Simulation summary

We ran LAK on Ca3Al2O6 in I4/mmm and found that its electron effective mass is 0.61 m_e.

When trigonal Mg$_3$HgSe$_3$Te in P3m1, No. 156 is calculated with TASK, the electron effective mass is 0.22 m_e.

We ran HSEsol on orthorhombic ordered Mg$_{0.75}$Hg$_{0.25}$Se in Pmm2, No. 25 (on the lattice of Cd3HgSe4) and found that its electron effective mass is 0.17 m_e.

When monoclinic N in C2/m, No. 12 (at 2 GPa) is calculated with r²SCAN+D3(BJ), the electron effective mass is 1.56 m_e.